Simulation summary

| crystal | symmetry | system | theory | result | experiment |
|---|---|---|---|---|---|
| PdCu4Ag | F-43m, #216 | - | r²SCAN | theoretical density 9.886 g/cm³; average nearest-neighbor distance ⟨dNN⟩ 2.542 Å; unit cell dimension a 6.802 Å; average Ag-site bond length (16 nearest neighbors) 2.852 Å | - |
| Ga3S4 | C2/m, #12 | - | r²SCAN | theoretical density 4.300 g/cm³; average nearest-neighbor distance ⟨dNN⟩ 2.400 Å; unit cell dimension a 12.93 Å; unit cell dimension b 3.576 Å; cell length c 6.106 Å; average Ga-site bond length (6 nearest neighbors) 2.525 Å | - |
| TaNbN | P4/nmm | - | r²SCAN | theoretical density 12.15 g/cm³; average nearest-neighbor distance ⟨dNN⟩ 2.240 Å; unit cell dimension a 3.137 Å; cell length c 7.998 Å; Nb-site bond distance averaged over the first neighbor shell 2.247 Å | - |
| MgLuCu2 | Amm2 | - | r²SCAN | theoretical density 7.421 g/cm³; average nearest-neighbor distance ⟨dNN⟩ 2.624 Å; unit cell dimension a 4.006 Å; unit cell dimension b 3.592 Å; cell length c 10.15 Å; shortest Cu–X distance (X any atom) 2.445 Å | - |
| Gd3Pb7 | Cmmm, #65 | - | GGA-PBEsol | theoretical density 11.47 g/cm³; average nearest-neighbor distance ⟨dNN⟩ 3.214 Å; unit cell dimension a 4.533 Å; unit cell dimension b 26.80 Å; cell length c 4.582 Å; average Pb-site bond length (12 nearest neighbors) 3.425 Å | - |
| TiS2O6 | P-3m1, #164 | - | r2SCAN+D3(BJ) | theoretical density 2.877 g/cm³; average nearest-neighbor distance ⟨dNN⟩ 1.565 Å; unit cell dimension a 5.135 Å; average Ti-site bond length (6 nearest neighbors) 1.935 Å | - |
| perovskite TlMnF3 | - | ε_[001] = +1%, uniaxial | GGA-PBEsol | theoretical density 7.029 g/cm³; average nearest-neighbor distance ⟨dNN⟩ 2.276 Å; shortest Tl–neighbor distance in the first coordination shell 2.965 Å; longest Tl bond length in the first coordination shell 2.985 Å; mean transverse normal strain -0.307 % | unstrained TlMnF3 (cubic perovskite, Pm-3m): density = 6.79 g/cm³ |
| TiRhCoGa | F-43m, #216 | - | GGA-PBEsol | theoretical density 8.930 g/cm³; average nearest-neighbor distance ⟨dNN⟩ 2.565 Å; unit cell dimension a 5.923 Å; average Ga-site bond length (8 nearest neighbors) 2.565 Å | - |
| Rb4LiI5 | Immm | - | GGA-PBEsol | theoretical density 3.726 g/cm³; average nearest-neighbor distance ⟨dNN⟩ 3.429 Å; unit cell dimension a 4.831 Å; unit cell dimension b 7.148 Å; cell length c 25.38 Å; average Li-site bond length (6 nearest neighbors) 3.287 Å | - |
| HfCr4In3 | P4/mmm, #123 | - | GGA-PBEsol | theoretical density 9.064 g/cm³; average nearest-neighbor distance ⟨dNN⟩ 2.782 Å; unit cell dimension a 3.224 Å; cell length c 12.88 Å; In-site bond distance averaged over the first neighbor shell 2.941 Å | - |
| MgZnIn | C2/m, #12 | - | GGA-PBEsol | theoretical density 5.555 g/cm³; average nearest-neighbor distance ⟨dNN⟩ 2.666 Å; unit cell dimension a 9.771 Å; unit cell dimension b 4.235 Å; cell length c 6.945 Å; angle β between the conventional lattice vectors a and c 121.7 degrees | - |
| Co10CuRu | Cm | - | GGA-PBEsol | theoretical density 9.772 g/cm³; average nearest-neighbor distance ⟨dNN⟩ 2.440 Å; unit cell dimension a 4.969 Å; unit cell dimension b 7.983 Å; cell length c 6.578 Å; angle β between the conventional lattice vectors a and c 100.9 degrees | - |